{"compound": "TlIn₅GaO₉F₃", "space_group": "No. 1", "method": "r2SCAN+rVV10", "volume [Å³/atom]": 12.4}